Simulation summary

Calculations on the WCl2* + H* -> WCl* + HCl* step on the Si-terminated tetragonal WSi2(112) slab with optB88-vdW//rev-vdW-DF2 (remark: the same calculation in rev-vdW-DF2 missed its lab check) yield an activation barrier from the separately adsorbed reactants of 1.69 eV.
With optB88-vdW//rev-vdW-DF2, we obtain for TiBr4* + SiCl3* -> TiBr3* + SiBrCl3* on Si-terminated C54-TiSi2 (111) (remark: the same calculation in rev-vdW-DF2 missed its lab check; close to its periodic image, so may depend on the cell's size; further bonds break past the saddle) an activation barrier from the separately adsorbed reactants of 1.53 eV.
Calculations on the surface reaction Al(CH3)2ClI* + ScI2* ⟶ Al(CH3)ClI* + Sc(CH3)I2* on the Al/Sc-terminated Al3Sc(111) slab with r2SCAN+rVV10//rev-vdW-DF2 (remark: the same calculation in rev-vdW-DF2 missed its lab check; close to its periodic image, so may depend on the cell's size; the barrier may be too low, as DFT didn't follow the whole path; a lower minimum lies just before the saddle; only an estimate, as no saddle converged) yield an activation barrier from the separately adsorbed reactants of 1.14 eV.
With r2SCAN+rVV10//rev-vdW-DF2, we obtain for the surface step Ir(CH2CHCH2)3* + O* → Ir(CH2CHCH2)2* + CH2CH(CH2)O* on the (211) face of iridium (remark: the same calculation in rev-vdW-DF2 missed its lab check; the path may rise further; a much lower path may exist; only an estimate, as no saddle converged; further bonds break past the saddle) an activation barrier from the separately adsorbed reactants of 6.07 eV.
Calculations on the formation of Al(N(CH3)2)3Cl* and Ir(CO)3* from Al(N(CH3)2)3* and IrCl(CO)3* on the Al/Ir termination of IrAl(110) with optB88-vdW//rev-vdW-DF2 (remark: the same calculation in rev-vdW-DF2 missed its lab check; a much lower path may exist) yield an activation barrier from the separately adsorbed reactants of 1.32 eV.
Calculations on the bimolecular surface reaction of Al(CH3)3Cl and WOCl3 adsorbates to Al(CH3)2Cl and WO(CH3)Cl3 adsorbates on the (110) face of tungsten with optB88-vdW//rev-vdW-DF2 (remark: the same calculation in rev-vdW-DF2 missed its lab check; a bond is so stretched that an adsorbate may be little more than its pieces; the barrier may be far too high, as the path may not begin at the reactant's lowest pose; only an estimate, as no saddle converged; further bonds break past the saddle) yield an activation barrier from the separately adsorbed reactants of 2.95 eV.
With RPBE//rev-vdW-DF2, we obtain for the surface step CH3C(C)CHCCH3* + O* → CH3C(C)CHCCH2* + OH* on the (0001) face of ruthenium an activation barrier from the separately adsorbed reactants of 1.44 eV.
With RPBE//rev-vdW-DF2, we obtain for the surface step Si2H6* + Cl* → SiH3SiH2* + HCl* on the (111) face of copper (remark: an adsorbate has partly split) an activation barrier from the separately adsorbed reactants of 1.06 eV.
Calculations on the reaction Ta(CH3O)2* + H* → Ta(CH3O)* + CH3OH* on N-terminated ε-TaN(10-11) with rev-vdW-DF2 (remark: this method missed its lab check; the saddle is only one stage's, and another may be higher; DFT didn't follow the whole path) yield an activation barrier from the separately adsorbed reactants of 2.83 eV.
With r2SCAN+rVV10//rev-vdW-DF2, we obtain for the surface step CH3NC* + O* → CH2NC* + OH* on the (111) face of molybdenum (remark: the same calculation in rev-vdW-DF2 missed its lab check) an activation barrier from the separately adsorbed reactants of 1.25 eV.
With optB88-vdW//rev-vdW-DF2, we obtain for the reaction MoCl4* + SiCl3* → MoCl3* + SiCl4* on the Si-terminated Mo3Si(110) surface (remark: the same calculation in rev-vdW-DF2 missed its lab check; further bonds break past the saddle) an activation barrier from the separately adsorbed reactants of 1.07 eV.
Calculations on the conversion of IrH(PF3)4* + H* into Ir(PF3)4* + H2* on the Si-terminated IrSi(011) slab (bulk cell with b < a < c) with rev-vdW-DF2 (remark: this method missed its lab check) yield an activation barrier from the separately adsorbed reactants of 0.98 eV.
Calculations on the surface reaction AlH(CH3)2* + NiCl2* ⟶ AlH(CH3)2Cl* + NiCl* on the Al/Ni-terminated NiAl(110) slab with r2SCAN+rVV10//rev-vdW-DF2 (remark: the same calculation in rev-vdW-DF2 missed its lab check; only an estimate, as no saddle converged; further bonds break past the saddle) yield an activation barrier from the separately adsorbed reactants of 1.11 eV.
With RPBE//rev-vdW-DF2, we obtain for the reaction TiCpCl3* + H* → TiCl3* + CpH* on Al-terminated γ-TiAl(110) (remark: may include the slab's own magnetism; the path may rise further; only an estimate, as no saddle converged) an activation barrier from the separately adsorbed reactants of 1.27 eV.
Calculations on MoNCl* + H* → MoN* + HCl* on the Mo/N-terminated β-Mo2N(001) surface with rev-vdW-DF2 (remark: this method missed its lab check; probably too high; only an estimate, as no saddle converged) yield an activation barrier from the separately adsorbed reactants of 4.14 eV.
With r2SCAN+rVV10//rev-vdW-DF2, we obtain for the surface step CH2CCHCH* + O* → CH2CCHC* + OH* on the (111) face of rhodium (remark: the same calculation in rev-vdW-DF2 missed its lab check; the slab's lower magnetic state isn't used) an activation barrier from the separately adsorbed reactants of 1.41 eV.